rev-vdW-DF2 predicts that the reaction CHCCHCHCHO* → CHCCHCHCO* + H* on Pt(111) has a TS C···H distance (bond cleavage) of 1.52 Å, an abs(ν_imag) at the TS, rigid slab of 626 cm^-1, a net Bader charge of the adsorbate at the transition state of -0.11 e and an E_ZPE(TS) − E_ZPE(IS) of -0.15 eV.

rev-vdW-DF2 gives HCOOH* → COOH* + H* on acac-precovered Ir(111) (1.9 acac/nm²) (1.61 nm² cell, acac: acetylacetonate) a TS C···H distance (bond cleavage) of 1.19 Å, an abs(ν_imag) at the TS, rigid slab of 120 cm^-1, a net Bader charge of the adsorbate at the transition state of -0.44 e and an E_ZPE(TS) − E_ZPE(IS) of -0.07 eV.

rev-vdW-DF2 predicts that the reaction Rh(acac)(cod)* → Rh(cyclo[CCH2CH2CHCHCH2CH2CH])(acac)* + H* on Rh(211) precovered with 5.6 Al per nm² (1.78 nm² cell, acac: acetylacetonate, cod: 1,5-cyclooctadiene) has a TS C···H distance (bond cleavage) of 1.45 Å, an abs(ν_imag) at the TS, rigid slab of 584 cm^-1, a net Bader charge of the adsorbate at the transition state of -1.01 e and an E_ZPE(TS) − E_ZPE(IS) of -0.20 eV.